Calculations on TaON (C2/m) with DFT-r2SCAN yield a m*_DOS (electrons) of 2.6 m_0, an effective conduction band density of states (300 K) of 1e+20 per cm³, a gap to the next-higher conduction band of 0.30 eV, a hole mass of 2.3 m_0, a valence-band density-of-states effective mass of 4.8 m_0 and an effective DOS N_v (T = 300 K) of 2.6e+20 per cm³.

Calculations on C8H12N2S4 (P21/c) with r2SCAN+rVV10 yield a m*_DOS (electrons) of 4.6 m_0, an effective conduction band density of states (300 K) of 2.5e+20 per cm³, a gap to the next-higher conduction band of 0.00 eV, a hole mass of 6.3 m_0, a valence-band density-of-states effective mass of 8.9 m_0 and an effective DOS N_v (T = 300 K) of 6.6e+20 per cm³.

With r2SCAN+rVV10, we obtain for C9H6O (P212121) a m*_DOS (electrons) of 5.8 m_0, an effective conduction band density of states (300 K) of 3.5e+20 per cm³, a gap to the next-higher conduction band of 0.00 eV, a hole mass of 1.6 m_0, a valence-band density-of-states effective mass of 4.4 m_0 and an effective DOS N_v (T = 300 K) of 2.3e+20 per cm³.

Calculations on Zn2MnO3 (Cc) with r2SCAN+U yield a m*_DOS (electrons) of 0.23 m_0, an effective conduction band density of states (300 K) of 2.8e+18 per cm³, an energy offset of the next same-spin conduction band of 4.01 eV, a hole mass of 2.1 m_0, a valence-band density-of-states effective mass of 2.8 m_0 and an effective DOS N_v (T = 300 K) of 1.1e+20 per cm³.

Calculations on C8H20Br2N2 (P21/c) with r2SCAN+rVV10 yield a m*_DOS (electrons) of 1.6 m_0, an effective conduction band density of states (300 K) of 5e+19 per cm³, a gap to the next-higher conduction band of 0.06 eV, a hole mass of 4.6 m_0, a valence-band density-of-states effective mass of 5.8 m_0 and an effective DOS N_v (T = 300 K) of 3.5e+20 per cm³.

With DFT-r2SCAN, we obtain for Ag2ZnScF7 (Imm2) a m*_DOS (electrons) of 0.59 m_0, an effective conduction band density of states (300 K) of 1.1e+19 per cm³, a gap to the next-higher conduction band of 2.35 eV, a hole mass of 19 m_0, a valence-band density-of-states effective mass of 15 m_0 and an effective DOS N_v (T = 300 K) of 1.4e+21 per cm³.

With r2SCAN+rVV10, we obtain for RaMgBiH (P3m1) a m*_DOS (electrons) of 0.43 m_0, an effective conduction band density of states (300 K) of 7e+18 per cm³, a gap to the next-higher conduction band of 1.31 eV, a hole mass of 0.75 m_0, a valence-band density-of-states effective mass of 1.5 m_0 and an effective DOS N_v (T = 300 K) of 4.8e+19 per cm³.

Calculations on Li2CaPbF8 (I-4) with DFT-r2SCAN yield a m*_DOS (electrons) of 1.2 m_0, an effective conduction band density of states (300 K) of 3.2e+19 per cm³, a hole mass of 8.6 m_0, a valence-band density-of-states effective mass of 19 m_0, an effective DOS N_v (T = 300 K) of 2e+21 per cm³ and an energy spacing of the two uppermost valence bands of 0.00 eV.

With DFT-r2SCAN, we obtain for BaCm(CO3)2F (R-3m) a m*_DOS (electrons) of 20 m_0, an effective conduction band density of states (300 K) of 2.3e+21 per cm³, an energy offset of the next same-spin conduction band of 0.00 eV, a hole mass of 2.6 m_0, a valence-band density-of-states effective mass of 3.2 m_0 and an effective DOS N_v (T = 300 K) of 1.4e+20 per cm³.

Calculations on NaSrAuSe2 (P2/c) with r2SCAN+rVV10 yield a m*_DOS (electrons) of 0.77 m_0, an effective conduction band density of states (300 K) of 1.7e+19 per cm³, a gap to the next-higher conduction band of 0.03 eV, a hole mass of 0.74 m_0, a valence-band density-of-states effective mass of 0.74 m_0 and an effective DOS N_v (T = 300 K) of 1.6e+19 per cm³.

Calculations on BiWO4F (C2/m) with DFT-r2SCAN yield a m*_DOS (electrons) of 2.9 m_0, an effective conduction band density of states (300 K) of 1.2e+20 per cm³, a gap to the next-higher conduction band of 0.33 eV, a hole mass of 2.1 m_0, a valence-band density-of-states effective mass of 3.1 m_0 and an effective DOS N_v (T = 300 K) of 1.4e+20 per cm³.

Calculations on Sr2AcReO6 (P-1) with DFT-r2SCAN yield a m*_DOS (electrons) of 1.7 m_0, an effective conduction band density of states (300 K) of 5.7e+19 per cm³, an energy offset of the next same-spin conduction band of 0.60 eV, a hole mass of 4.9 m_0, a valence-band density-of-states effective mass of 5.6 m_0 and an effective DOS N_v (T = 300 K) of 3.3e+20 per cm³.